Calculated properties

Calculations on a defect pair of an interstitial H atom and a monovacancy in diamond-cubic germanium (#227) (at the measured lattice, charge -2, spin 1/2, about Cs symmetry, nucleus: Ge with 4 Ge at 2.46 to 2.54 Å, 2.54 Å from the atom with the most spin, mean of 2 alike) with HSE (remark: probably depends on the cell's size; sensitive to the k-mesh; the isotropic part lacks core polarization) yield a principal HFCC A(⁷³Ge), smallest in magnitude of -22.5 MHz, a ⁷³Ge A-tensor principal component (second largest in magnitude) of -23.3 MHz and a largest-magnitude principal value of the ⁷³Ge hyperfine tensor of -33.3 MHz.